Computed values

According to DFT-LDA, YIrSi (Pnma) has a net spin moment of 0.00 Bohr magnetons per atom.
At the r2SCAN meta-GGA level, an InRu<sub>4</sub>Hf<sub>3</sub>(01-15) slab (R-3m, No. 166) shows a surface energy of 2.47 J/m².
According to r2SCAN+rVV10, SnZnCu<sub>2</sub>Te<sub>3</sub>Se (Cm, No. 8) has a compression modulus of 57 GPa.
According to r2SCAN+rVV10, olivine-type MgLiAsO<sub>4</sub> has a rigidity modulus of 60 GPa and a modulus of elasticity of 147 GPa.
At the r2SCAN meta-GGA level, U<sub>4</sub>ScN<sub>5</sub> (R-3m, No. 166) shows an E<sub>f</sub> of -1.63 eV atom⁻¹.
According to r2SCAN meta-GGA, a Sc<sub>5</sub>Si<sub>6</sub>(010) slab (Cmmm, No. 65) has an O adsorption energy (r2SCAN) of -1.853 eV.
According to HSEsol, BiGa15Te8Se32 (I-4) has a theoretical E<sub>g</sub>^SOC of 1.52 eV, a theoretical density of 5.52 g cm⁻³ and a formation energy with respect to competing phases of 20 meV per atom.
At the DD-r2SCANH with spin-orbit coupling level, Ag<sub>2</sub>SiO<sub>3</sub> (silver metasilicate) (P2<sub>1</sub>2<sub>1</sub>2<sub>1</sub>, No. 19) shows a difference between the lowest direct and fundamental band gaps (E<sub>dir</sub> − E<sub>g</sub>) in DD-r2SCANH of 0.00 eV.
According to r2SCAN meta-GGA, Pt<sub>2</sub>Ca<sub>3</sub> (R-3, No. 148) has an E<sub>f</sub> of -0.91 eV atom⁻¹.
According to r2SCAN meta-GGA, Al<sub>2</sub>Hf<sub>4</sub>CN (P-3m1, No. 164) has a theoretical density of 10.26 g cm⁻³, a formation energy with respect to competing phases of 56 meV per atom, an energy of cohesion of 6.60 eV atom⁻¹ and a DOS at the Fermi level of 0.37 per eV per atom.
According to r2SCAN meta-GGA, WLuN<sub>2</sub> (P6<sub>3</sub>/mmc, No. 194) has a theoretical density of 14.28 g cm⁻³, a formation energy with respect to competing phases of 329 meV per atom, an energy of cohesion of 6.40 eV atom⁻¹ and a DOS at the Fermi level of 0.62 per eV per atom.
At the r2SCAN meta-GGA level, ErAl2Si2 (P-3m1) (remark: 4f moments left out) shows a net spin moment of 0.00 Bohr magnetons per atom.
According to r2SCAN meta-GGA, Cr<sub>2</sub>MnLi<sub>3</sub>O<sub>6</sub> (P-1, No. 2) has an E<sub>f</sub> of -2.34 eV atom⁻¹.
At the r2SCAN meta-GGA level, the (100) surface of Al2SeS2 (I41md) shows a surface energy of 0.63 J/m².
At the r2SCANh level, Pb15Tm8SnSb8O48 (#1) (remark: 4f levels left out) shows a theoretical E<sub>g</sub>^SOC of 3.33 eV.
At the r2SCAN meta-GGA level, Nb3Ir5 (Amm2) shows a theoretical density of 16.75 g cm⁻³, a formation energy with respect to competing phases of 54 meV per atom, an energy of cohesion of 7.45 eV atom⁻¹ and a DOS at the Fermi level of 0.60 per eV per atom.